Simulation summary

r2SCAN+rVV10 gives glassy Si$_{0.8}$Mg$_{0.2}$O$_{x}$N$_{y}$ (N/(N+O) = 0.8) (remark: a learned potential made the glass) a harmonic heat capacity (100 K) of 0.192 J/(g K), a harmonic heat capacity (150 K) of 0.350 J/(g K), a harmonic heat capacity (200 K) of 0.495 J/(g K), a harmonic heat capacity (250 K) of 0.620 J/(g K), a harmonic heat capacity (300 K) of 0.724 J/(g K) and a harmonic heat capacity (400 K) of 0.877 J/(g K).
r²SCAN predicts that a-B$_{21}$Co$_{73}$Mo$_{6}$ (remark: a learned potential made the glass) has a harmonic heat capacity (500 K) of 0.461 J/(g K) and a harmonic heat capacity (600 K) of 0.469 J/(g K).